compound, symmetry, theory, remark, exothermicity of the reaction with ice [eV per molecule]
UGeAs, P4/nmm, r2SCAN meta-GGA, the crystal is unstable, 3.58